Computed values

Calculations on AuCoTe2 in R-3m, rhombohedral with r2SCAN yield a ⟨V_Bader⟩(Co) of 12.1 Å^3, a ⟨V_Bader⟩(Au) of 31.6 Å^3 and a ⟨V_Bader⟩(Te) of 27.1 Å^3.
With r²SCAN+rVV10, we obtain for SnGaO2Cl in P21/m, monoclinic a ⟨V_Bader⟩(Ga) of 8.7 Å^3, a ⟨V_Bader⟩(Sn) of 27.4 Å^3, a ⟨V_Bader⟩(O) of 13.6 Å^3 and a ⟨V_Bader⟩(Cl) of 35.5 Å^3.
With r²SCAN+U, we obtain for MnGe2F6 in P21/c, monoclinic a ⟨V_Bader⟩(Mn) of 10.2 Å^3, a ⟨V_Bader⟩(Ge) of 20.8 Å^3 and a ⟨V_Bader⟩(F) of 16.1 Å^3.
With r²SCAN+rVV10, we obtain for C15H10ClNO2 in P-1, triclinic a ⟨V_Bader⟩(C) of 9.9 Å^3, a ⟨V_Bader⟩(H) of 6.3 Å^3, a ⟨V_Bader⟩(O) of 18.8 Å^3, a ⟨V_Bader⟩(N) of 11.5 Å^3 and a ⟨V_Bader⟩(Cl) of 30.8 Å^3.
Calculations on La2IrPtIn4 in Amm2 with r2SCAN yield a ⟨V_Bader⟩(La) of 22.9 Å^3, a ⟨V_Bader⟩(Ir) of 26.3 Å^3, a ⟨V_Bader⟩(Pt) of 26.3 Å^3 and a ⟨V_Bader⟩(In) of 22.6 Å^3.
Calculations on Ta6FeSn2 in P-62m with r2SCAN yield a ⟨V_Bader⟩(Ta) of 17.0 Å^3, a ⟨V_Bader⟩(Fe) of 15.0 Å^3 and a ⟨V_Bader⟩(Sn) of 22.1 Å^3.
Calculations on Zn2PdMn in I4/mmm, tetragonal with r2SCAN yield a ⟨V_Bader⟩(Mn) of 11.9 Å^3, a ⟨V_Bader⟩(Pd) of 18.4 Å^3 and a ⟨V_Bader⟩(Zn) of 13.2 Å^3.
With r²SCAN+U, we obtain for Cr3Mg3O8 in R-3m, rhombohedral a ⟨V_Bader⟩(Mg) of 5.0 Å^3, a ⟨V_Bader⟩(Cr) of 7.3 Å^3 and a ⟨V_Bader⟩(O) of 13.5 Å^3.
With r2SCAN, we obtain for Sc3HfNi2 in Pmc21 a ⟨V_Bader⟩(Sc) of 12.5 Å^3, a ⟨V_Bader⟩(Hf) of 18.7 Å^3 and a ⟨V_Bader⟩(Ni) of 27.1 Å^3.
With r2SCAN, we obtain for Al23V4 in P63/mmc, hexagonal a ⟨V_Bader⟩(V) of 14.9 Å^3 and a ⟨V_Bader⟩(Al) of 15.9 Å^3.
Calculations on UGd2N4 in Pbam, orthorhombic with r2SCAN yield a ⟨V_Bader⟩(Gd) of 15.2 Å^3, a ⟨V_Bader⟩(U) of 15.0 Å^3 and a ⟨V_Bader⟩(N) of 14.1 Å^3.
Calculations on RhPdAgF6 in P42nm, tetragonal with r2SCAN yield a ⟨V_Bader⟩(Ag) of 17.9 Å^3, a ⟨V_Bader⟩(Pd) of 16.0 Å^3, a ⟨V_Bader⟩(Rh) of 12.4 Å^3 and a ⟨V_Bader⟩(F) of 13.5 Å^3.
With r2SCAN, we obtain for Ru3MoV12 in P4/mmm, tetragonal a ⟨V_Bader⟩(V) of 11.4 Å^3, a ⟨V_Bader⟩(Mo) of 18.1 Å^3 and a ⟨V_Bader⟩(Ru) of 19.3 Å^3.
Calculations on Y3Ni7As4 in C2/m with r2SCAN yield a ⟨V_Bader⟩(Y) of 14.0 Å^3, a ⟨V_Bader⟩(Ni) of 13.3 Å^3 and a ⟨V_Bader⟩(As) of 19.0 Å^3.
With r2SCAN, we obtain for Zn2IrMo in P4mm, tetragonal a ⟨V_Bader⟩(Mo) of 14.1 Å^3, a ⟨V_Bader⟩(Ir) of 17.4 Å^3 and a ⟨V_Bader⟩(Zn) of 12.7 Å^3.
With r2SCAN, we obtain for CrWV2 in Immm, orthorhombic a ⟨V_Bader⟩(V) of 11.1 Å^3, a ⟨V_Bader⟩(W) of 18.9 Å^3 and a ⟨V_Bader⟩(Cr) of 12.4 Å^3.
Calculations on NiCuS2 in I-42d, tetragonal with r2SCAN yield a ⟨V_Bader⟩(Cu) of 12.7 Å^3, a ⟨V_Bader⟩(Ni) of 11.9 Å^3 and a ⟨V_Bader⟩(S) of 21.4 Å^3.
With r2SCAN, we obtain for V3Hf2Ge in P63/mmc, hexagonal a ⟨V_Bader⟩(Hf) of 16.3 Å^3, a ⟨V_Bader⟩(V) of 15.5 Å^3 and a ⟨V_Bader⟩(Ge) of 21.5 Å^3.
Calculations on 6H-cesium nickel fluoride with r²SCAN+U yield a ⟨V_Bader⟩(Cs) of 28.7 Å^3, a ⟨V_Bader⟩(Ni) of 9.1 Å^3 and a ⟨V_Bader⟩(F) of 13.0 Å^3.
Calculations on Al4Pd2MgSc in Amm2, orthorhombic with r2SCAN yield a ⟨V_Bader⟩(Sc) of 11.8 Å^3, a ⟨V_Bader⟩(Mg) of 6.4 Å^3, a ⟨V_Bader⟩(Pd) of 32.9 Å^3 and a ⟨V_Bader⟩(Al) of 13.4 Å^3.
With r²SCAN+U, we obtain for MgV4O20P4 in P-1, triclinic a ⟨V_Bader⟩(Mg) of 4.5 Å^3, a ⟨V_Bader⟩(V) of 6.6 Å^3, a ⟨V_Bader⟩(P) of 2.7 Å^3 and a ⟨V_Bader⟩(O) of 14.2 Å^3.
Calculations on AuCuLa2 in P21/m, monoclinic with r2SCAN yield a ⟨V_Bader⟩(La) of 25.0 Å^3, a ⟨V_Bader⟩(Cu) of 24.3 Å^3 and a ⟨V_Bader⟩(Au) of 31.9 Å^3.
Calculations on Pd3PtGe in C2/m with r2SCAN yield a ⟨V_Bader⟩(Pd) of 15.6 Å^3, a ⟨V_Bader⟩(Pt) of 17.3 Å^3 and a ⟨V_Bader⟩(Ge) of 11.7 Å^3.
With r2SCAN, we obtain for sodium trifluoroberyllate in C2/c, monoclinic a ⟨V_Bader⟩(Na) of 8.1 Å^3, a ⟨V_Bader⟩(Be) of 1.3 Å^3 and a ⟨V_Bader⟩(F) of 15.3 Å^3.